Simulation summary

GGA-PBEsol gives orthorhombic Cu₂SeSO₈ (space group Amm2, No. 38) (remark: doubtful: the cell and its end members may not have kept one structure) an energy of mixing from CuSeO4 and CuSO4 in the Cmcm structure of 6.025 meV/atom.